{"compound": "GdHgSb2", "space_group": "C2221", "method": "r²SCAN", "mass per unit volume [g/cm3]": 9.10, "energy above the lowest-energy combination of other phases [meV atom⁻¹]": 56, "energy of cohesion [eV per atom]": 3.01, "total density of states (TDOS) at E_F [per eV per atom]": 0.31}
{"compound": "cubic OsKO3", "method": "PBE", "mass per unit volume [g/cm3]": 7.67, "energy above the lowest-energy combination of other phases [meV atom⁻¹]": 58, "energy of cohesion [eV per atom]": 4.96, "total density of states (TDOS) at E_F [per eV per atom]": 0.58}
{"compound": "Fe3NiO5F", "space_group": "P21/c", "method": "r²SCAN+U", "mass per unit volume [g/cm3]": 5.26, "energy above the lowest-energy combination of other phases [meV atom⁻¹]": 32}
{"compound": "NaPt2RhO6", "space_group": "R3", "method": "r²SCAN", "mass per unit volume [g/cm3]": 7.30, "energy above the lowest-energy combination of other phases [meV atom⁻¹]": 34, "energy of cohesion [eV per atom]": 4.41}